Calculated properties

| formula | symmetry | functional | distance to the next valence band [eV] |
|---|---|---|---|
| Na₃CuSnSe₄ | No. 14 | r2SCAN+rVV10 | 0.00 |
| BaSrAgSb | No. 216 | r2SCAN+rVV10 | 1.53 |
| BaSr11Al4O16F4 | P422 | r2SCAN | 0.00 |
| Cs₂SnI₅Br | No. 107 | r2SCAN+rVV10 | 0.03 |